According to DFT (PBEsol), B3N2Sb [P3m1] has a mean atomic volume of 9.9 Å³/atom.